Within r²SCAN, NaFeAlH$_6$ (space group P312, no. 149) is found to have an effective mass of electrons of 1.09 m0. SiH$_2$Br$_2$ (space group C2/c, no. 15) (external pressure of 2 GPa) was studied in HISS, where its effective mass of electrons equals 0.61 m0. Within r²SCAN, Ag2AlBO4 (space group I-4) is found to have an effective mass of electrons of 0.40 m0. Within LDA, Ca$_2$HgO$_3$ (space group P-3m1, no. 164) is found to have an effective mass of electrons of 0.35 m0. Ca$_2$TeF$_2$ (space group P-3m1, no. 164) was studied in AM05, where its effective mass of electrons equals 0.55 m0. Within LAK, Ba2ZrSnS6 (space group Pmn21) is found to have an effective mass of electrons of 0.47 m0. InAl$_6$Sb$_7$ (space group R3, no. 146) (in the InGa$_6$Sb$_7$ lattice) was studied in HSEsol, where its effective mass of electrons equals 0.29 m0. Within HSE, MgIn$_2$Se$_2$Te$_2$ (space group C2, no. 5) (-2.4% equibiaxial strain in (001)) is found to have an effective mass of electrons of 0.18 m0. In experiments on HgSe (F-43m) at ambient pressure, the electron mass is 0.03 m_e (density-of-states). Within r2SCAN+D3(BJ), cinnabar-type HgSe (space group P3221) (at 2 GPa) is found to have an effective mass of electrons of 0.60 m0. Within r²SCAN, BiMoN$_3$ (space group Ama2, no. 40) (under uniaxial strain of +1% in the [100] direction) is found to have an effective mass of electrons of 0.41 m0. Li$_2$PbGeS$_3$Se (space group Cmc2$_1$, no. 36) (ordered Cm structure with 39% unlike-atom pairs) was studied in WC (remark: doubtful), where its effective mass of electrons equals 0.33 m0. C4H9N7 (space group P21/m) was studied in rVV10 (remark: doubtful), where its effective mass of electrons equals 2.14 m0. Within HSE06+D3, C2HgN2 (space group I-42d) is found to have an effective mass of electrons of 1.34 m0. Within HSE, Hg$_2$Zn$_4$SeTe$_5$ (space group P3m1, no. 156) is found to have an effective mass of electrons of 0.07 m0. BeCd6S7 (space group R3m) was studied in GGA-PBEsol, where its effective mass of electrons equals 0.14 m0. Within r²SCAN, CsFeF$_6$ (space group R-3m, no. 166) (remark: doubtful: two programs disagree under PBEsol) is found to have an effective mass of electrons of 6.16 m0. Within LDA, C2H5N3O3 (space group Cc) is found to have an effective mass of electrons of 2.15 m0. Within r2SCAN+D3(BJ), PbH$_3$Br (space group Cmc2$_1$, no. 36) (external pressure of 7.5 GPa) is found to have an effective mass of electrons of 0.27 m0. Within HISS, C$_8$H$_7$NO$_2$ (space group P2$_1$, no. 4) is found to have an effective mass of electrons of 3.47 m0. Within HSE, Zr$_4$N$_2$O$_5$ (space group I4cm, no. 108) is found to have an effective mass of electrons of 0.78 m0. Within TM, RbBiS$_2$ (space group R3m, no. 160) is found to have an effective mass of electrons of 0.25 m0. Within r²SCAN, Pb7STe6 (space group C2/m) (remark: doubtful) is found to have an effective mass of electrons of 0.22 m0. Within GGA-PBEsol, Fr$_4$AgBr$_3$ (space group Cmmm, no. 65) is found to have an effective mass of electrons of 0.48 m0. MgCd2HgS4 (space group I-42m) (+1.6% uniaxial strain along [100]) was studied in GGA-PBEsol, where its effective mass of electrons equals 0.14 m0.